Simulation summary

Formula	Symmetry	Theory	Theoretical energy gap [eV]
InO$_6$SbZn$_2$	C2/c, monoclinic	HSE06	2.88
Cs3NaSc2Cl9	P-3m1	r²SCAN+rVV10	0.00